Computed values

formula; symmetry; system; method; me* [m0]; measured
In2ScAlN4; I-4; -; PBEsol; 0.32; -
α-LiFeO2-type LiInO2; -; -2.4% biaxial strain in the (001) plane; PBEsol; 0.27; -
zinc-blende CdS; -; +3% biaxial strain in the (111) plane; RPBE+D3; 0.13; unstrained CdS (P63mc): electron mass 0.2 m_e (at Γ)
HfZr2TiO8; P2/m; -; PBEsol; 1.28; -